Computed values

HISS run on an O vacancy near the interface of amorphous HfO2 on amorphous In3GaZn2O8, 5.0 Å into the amorphous In3GaZn2O8 from interface 1, at a site bonded to 3 Ga + 1 Zn (remark: one site in one model; shallow levels aren't counted; the defect moves or rebonds away from this site; a lower structure may be missing) finished: equilibrium charge state over the entire bandgap of amorphous In3GaZn2O8 = 2 e